We ran r2SCAN on r2SCAN+rVV10 geometries on an O atom (in C6H19N3OTa; bonded to H and Ta) of the adsorbed product of the step O-Ta(NMe2)4* + H2O → O-Ta(NMe2)3(OH)* + HNMe2 (earlier: Ta(NMe2)5 binds at O-H and loses NMe2 as HNMe2) on InGaZnO$_{4}$ (amorphous, 6.9 surface OH per nm²) (adsorbed at an areal density of 0.86/nm²) (remark: one small patch, and a learned potential made the glass; the surface is metastable, as it has a lower form; the product may have lower forms) and found that its Bader charge of O (ground state) is -1.24 e, its Bader charge of O (with the core hole, counting its charge) is -0.75 e and its adsorbate's gain of Bader electrons with the core hole (which overstates the charge transfer) is 0.21.
We ran ωB97M-V//ωB97X-D3(BJ) on the reactant complex of the gas-phase abstraction Ni(tmeda)Cl2 + F → Ni(CH3N(CH2)CH2CH2N(CH3)CH3)Cl2 + HF (doublet; tmeda: tetramethylethylenediamine) (remark: not checked against measurements; spin-contaminated) and found that its enthalpy at 298 K relative to the separated reactants is -183.3 kJ/mol.
When SiH3(NMe2) adsorbed on bare amorphous HfO2 (coverage 0.84 per nm², intact) is calculated with r2SCAN+rVV10 (remark: not checked against measurements; one small patch, and a learned potential made the glass), the adsorption energy (negative if bound) is -2.15 eV.
We ran r²SCAN on La on Si's site with added H near the interface of nitrided SiO2 on the polar faces of 4H-SiC (d = 2.9 Å into 4H-SiC, interface 1, 4H-SiC (0001) (Si face)/nitrided SiO$_{2}$) (remark: one site in one model; not checked against measurements) and found that its binding energy (positive if bound) relative to a free H atom (charge +1 before and after) is 2.40 eV, its binding energy (positive if bound) relative to a free H atom (charge 0 before and after) is 1.98 eV, its binding energy (positive if bound) relative to a free H atom (charge -1 before and after) is 0.93 eV, its binding energy (positive if bound) relative to a free H atom (Fermi level at the VBM of 4H-SiC) is 2.40 eV, its binding energy (positive if bound) relative to a free H atom (Fermi level at mid-gap of 4H-SiC) is 1.51 eV and its binding energy (positive if bound) relative to a free H atom (Fermi level at the CBM of 4H-SiC) is 0.93 eV.
When the decomposition of TiCl$_{4}$* into TiCl$_{3}$* and Cl* over Si-terminated C54 TiSi$_{2}$(111) with CH$_{3}$ preadsorbed at 8.8 × 10¹⁴ cm⁻² (supercell area of 1.36 nm²) is calculated with r2SCAN+rVV10//rev-vdW-DF2 (remark: the same calculation in rev-vdW-DF2 missed its lab check on clean surfaces' barriers; the surface itself rearranges; may include a further rebuilding of the surface; it binds differently on the clean surface), the energy of the transition state less that on the clean surface, both relative to the gas is 1.39 eV.
When an N vacancy (charge +3; 4.0 Å into the amorphous Si3N4 from the interface at the N face (000-1) of GaN; nearest its centre are Si at 1.7 Å, N at 1.7 Å and N at 2.1 Å) in a stack of Si$_{3}$N$_{4}$ on the polar planes of GaN is calculated with PBEsol on HSE06 geometries (remark: atoms' shifts narrowly missed their lab check; one small model of the interface), the initial-state Si 2p binding-energy shift caused by the defect (one atom 1.7 Å from the defect's centre) is 2.00 eV, the initial-state N 1s binding-energy shift caused by the defect (one atom 1.7 Å from the defect's centre) is 1.17 eV, the initial-state N 1s binding-energy shift caused by the defect (one atom 2.1 Å from the defect's centre) is 2.88 eV, the initial-state N 1s binding-energy shift caused by the defect (one atom 2.2 Å from the defect's centre) is 1.66 eV, the initial-state Si 2p binding-energy shift caused by the defect (one atom 2.3 Å from the defect's centre, the lower in value of 2 sorts there) is 1.14 eV and the initial-state Si 2p binding-energy shift caused by the defect (one atom 2.3 Å from the defect's centre, the higher in value of 2 sorts there) is 1.22 eV.
When a Co interstitial in diamond-cubic Ge (charge state +1, 2 unpaired electrons) is calculated with PBEsol (partly with r2SCAN force constants) + T-matrix (remark: not checked against measurements; leaves out scattering by the defect's spin or reorientation; the host's gap nearly or wholly closes in this functional; sensitive to a small gap between the defect's levels), the lowest resonant phonon-scattering frequency (sharp or broad, from the scattering phase shifts) is 1.6 THz.
We ran GGA-PBEsol on the band of the skeletal bend at CH bonded to two C and Ru (mixed with the skeletal bend at Ru bonded to five C and two Si; bend of CH bonded to two C and Ru; the higher in wavenumber of 2 such; one mode per cell) at the reacting site after the step Si-H* + Ru(EtCp)(dmpd) → Si-Ru(EtCp)* + Hdmpd (dmpd = 2,4-dimethylpentadienyl) on (2×1)-reconstructed Si(100) surface with each dimer atom capped by a single H (1.2 nm² surface cell) (remark: the product may have lower forms) and found that its harmonic wavenumber is 800 cm-1.
When Eu-doped Pbcn HfO$_{2}$ (6.25 cat.% Eu) with compensating O vacancies on 1.56% of O sites (0 GPa, Hf$_{30}$Eu$_{2}$O$_{63}$ quasirandom supercell, single configuration) is calculated with r²SCAN (remark: not checked against measurements), the shortest edge of the pseudocubic cell is 4.955 Å, the middle edge of the pseudocubic cell is 5.233 Å and the longest edge of the pseudocubic cell is 5.707 Å.
When the (320) surface of Ir (Fm-3m) (unreconstructed, vicinal to (110)) is calculated with LDA on rescaled PBEsol geometries (remark: not checked against measurements), the surface energy is 3.63 J/m2.
When Be on C's site next to S on C's site in C (Fd-3m) (charge -1, spin 1/2, about Cs symmetry, nucleus: S with 3 C at 1.70 to 1.78 Å and 1 Be at 1.76 Å, part of the defect and with the most spin) is calculated with DD-PBE0 on HSE06 geometries (remark: the isotropic part lacks core polarization), the isotropic ³³S hyperfine coupling a is 16.5 MHz and the axial ³³S hyperfine coupling b (A∥ = a + 2b) is 24.6 MHz.
We ran r2SCAN on HSE06 geometries on Al-site Sc in alpha-Al$_{2}$O$_{3}$ (charge -1, spin 1/2, about C1 symmetry, nucleus: O with 3 Al at 1.81 to 1.95 Å and 1 Sc at 2.19 Å, 2.19 Å from the atom with the most spin, the 3rd highest in isotropic coupling's size of 3 such) (remark: in a test radical the isotropic part was over 25% off the all-electron value) and found that its isotropic ¹⁷O hyperfine coupling a is -13.5 MHz and its axial ¹⁷O hyperfine coupling b (A∥ = a + 2b) is -1.31 MHz.